## K2ThNpO6 (Fm-3m, #225)
r2SCAN meta-GGA results
electron DOS mass m_de: 23 m0
CB effective density of states at 300 K: 2.8e+21 per cm³
energy difference from the first conduction band to the next with the same spin: 0.00 eV
hole density-of-states effective mass: 37 m0
effective DOS N_v (T = 300 K): 5.6e+21 per cm³
energy offset ΔE to the next same-spin valence band: 0.47 eV

## Mg2AgAl (Pmmm, #47)
r2SCAN meta-GGA results
magnesium electric field gradient (V_zz): -0.30 ×10²¹ V/m²
EFG asymmetry (Mg): 0.90
Mg quadrupolar coupling magnitude: 1.44 MHz
Mg NQR frequency ν_NQR (highest line): 0.386 MHz
silver electric field gradient (V_zz): 2.85 ×10²¹ V/m²
EFG asymmetry (Ag): 0.11